DFT results

When Ga3Ti2Hf3 in P63/mcm (biaxially strained by +0.8% in the (0001) plane) is calculated with PBEsol, the lattice parameter along the a axis is 7.846 angstrom, the c-axis lattice parameter is 5.362 angstrom, the mass density is 9.764 g/cm3, the mean distance to the closest neighbouring atom is 2.725 angstrom, the shortest Hf–neighbor distance in the first coordination shell is 2.739 angstrom and the maximum first-shell Hf–neighbour separation r_max is 3.323 angstrom.
When MoNb2TiN4 in P3m1 (biaxially strained by +1% in the (11-20) plane) is calculated with r2SCAN, the lattice parameter along the a axis is 2.925 angstrom, the c-axis lattice parameter is 11.44 angstrom, the mass density is 7.621 g/cm3, the mean distance to the closest neighbouring atom is 2.184 angstrom, the shortest Ti–neighbor distance in the first coordination shell is 2.161 angstrom and the maximum first-shell Ti–neighbour separation r_max is 2.194 angstrom.